Within LDA, WTi$_2$O$_6$ (P$\bar{3}$1m) is found to have a magnetic moment of 0.14 μB per atom.
ordered Zr$_2$Al$_{0.5}$In$_{0.5}$ (Amm2) was studied in r2SCAN, where its density equals 6.524 g/cm³, its mean distance to the nearest neighbour equals 2.881 Å, its mean distance from In to its 11 nearest neighbours equals 3.113 Å and its mean distance from Al to its 11 nearest neighbours equals 3.086 Å.